First-principles data

According to B2GP-PLYP-D3(BJ)//ωB97X-D3(BJ), the gas-phase dissociative ionization e⁻ + TaCl4(dmp) → TaCl4 + dmp⁺ (rearranged) + 2 e⁻ (dmp: 3-dimethylaminopropyl) (remark: not checked against measurements) has a thermochemical threshold at 0 K of 8.36 eV.
At the r2SCAN-D4//ωB97X-D3(BJ) level, the gas-phase dissociative ionization e⁻ + InMe2(O2CH) → InMe(O2CH) + CH3⁺ + 2 e⁻ (remark: not checked against measurements) shows a thermochemical threshold at 0 K of 12.64 eV.
At the ωB97M-V//ωB97X-D3(BJ) level, gaseous SiCl3(OtBu) (name: (tert-butoxy)trichlorosilane) shows a contribution of chlorine 3p atomic orbitals to the molecular orbital holding the excess electron in the relaxed anion of 38 %, a contribution of silicon 3s atomic orbitals to the molecular orbital holding the excess electron in the relaxed anion of 29 %, a contribution of silicon 3p atomic orbitals to the molecular orbital holding the excess electron in the relaxed anion of 22 %, a weight of the relaxed anion's excess-electron orbital outside the span of the occupied free-atom shells of 5 % and an RMS radius of the excess-electron orbital in the relaxed anion of 2.1 Å.
At the r2SCAN+rVV10 level, a surface Ti atom (bonded to 8 Si, and to O of the adsorbate; 0.1 Å above the adsorbate-free surface's top heavy atom; one of 2 alike) beside reacted MoO2Cl2 (split into ClMoO2 (on Si and Ti) and Cl (on Ti)) on clean C54-TiSi2(001) (coverage 0.64 per nm²) (remark: the thin slab distorts; the surface is metastable, as it has a lower form; other products may be lower) shows a smallest bond length d(Ti–Si) of 2.60 Å, a maximum Ti–Si bond length of 3.08 Å and a substrate–adsorbate bond distance d(Ti–O) of 1.90 Å.
At the r2SCAN+rVV10 level, the etch step (*O)3SiF + H2O(g) → (*O)2SiF(OH) + *OH (H2O breaking the Si-O back bond) on α-cristobalite SiO2(101) with 4.9 single silanols per nm² (1.63 nm² cell) shows a ZPE correction to the activation energy from the adsorbed state of -0.10 eV, a change in zero-point energy from the separated reactants to the transition state of 0.00 eV, a zero-point energy contribution to the adsorption energy prior to reaction of 0.1 eV and a zero-point energy correction to the reaction energy, from separated reactants to product of 0.10 eV.
At the r²SCAN level, an In atom (neighbours O at 2.10, 2.10, 2.16, 2.17, 2.21 and 2.45 Å; nearest metal Ga at 3.06 Å; 5.3 Å from the defect) at an O vacancy holding one H (charge 0; as H on metal; the missing O was bonded to 2 In, 1 Ga and 1 Zn; nearest metals In at 1.9 Å, In at 2.1 Å, Zn at 2.2 Å, Ga at 3.3 Å and Ga at 3.4 Å) in non-crystalline InGaZnO4 (remark: not checked against measurements; a learned potential made the glass; it may ionize in a larger cell; this method's Ga and In couplings were 30 to 70% too small in two measured radicals; the isotropic part lacks core polarization; this form is never the stable one in HSE06) shows an a_iso(¹¹⁵In) of 127 MHz, a smallest-magnitude principal value of the ¹¹⁵In hyperfine tensor of 125 MHz, a ¹¹⁵In hyperfine coupling tensor principal component (intermediate in magnitude) of 125 MHz and a ¹¹⁵In HFCC (largest-magnitude principal component) of 130 MHz.
At the r2SCAN+rVV10 level, tetragonal (P42/nmc) HfO2 with Zr on 50% of the cation sites, with the dopants filling adjacent cation planes in turn, normal to the polar phase's c axis (stress-free, Hf16Zr16O64 cell) shows an effective coordination number of Zr of 6.7, a d_mean(Zr), bond length of 2.155 Å, an effective coordination number of Hf of 6.6, a d_mean(Hf), bond length of 2.140 Å, an effective coordination number of O of 3.3 and a d_mean(O), bond length of 2.148 Å.
At the r2SCAN + T-matrix and Boltzmann transport level, Co replacing Ga in GaN (charge -1, 3 unpaired electrons, no free-carrier scattering, 1e20 defects/cm³) (remark: this method missed its lab check on dopants that give free carriers; the defect's scattering is probably a little low; leaves out scattering by the defect's spin or reorientation) shows a κL (⊥ c, 300 K) of 189 W/mK and a κph(300 K) along c of 190 W/mK.